Simulation summary

With PBEsol ΔSCF on r2SCAN+rVV10 geometries, we obtain for a C atom (bonded to 2 H and 2 C; one of 2 alike) of intact adsorbed BuSH on bare RuAl(110) (coverage 1.00 per nm²) (remark: not checked against measurements; at best metastable, as a reacted form is lower; the hole is probably overscreened in this small cell; a charge-transfer final state, so the main line may lie higher) a core-level C 1s binding-energy shift (relative to C bonded to 2 H and 2 C in gaseous BuSH, 1.52 and 1.53 Å from its heavy neighbours, after adding the adsorbate-free surface's work function) of -0.56 eV.
With r2SCAN+rVV10, we obtain for the ligand transfer Cl* + Hacac → acac* + HCl, which hands acac to a top Cu atom (originally bonded to 3 Cl) on (110)-oriented CuCl surface (1.60 nm² slab cell) (remark: this method missed its lab check on barriers; a lower path may exist; the product has a lower form; the whole slab distorted, so it may not be the real surface) an E_a,overall (largest rise from any state to a later one, incl. desorption) of 1.97 eV.